Simulation summary

At the HSE06 with 20% exact exchange level, brownmillerite Sr₂MnAlO₅ (share: 20) shows an Eg (HSE06, α = 20%) of 2.41 eV.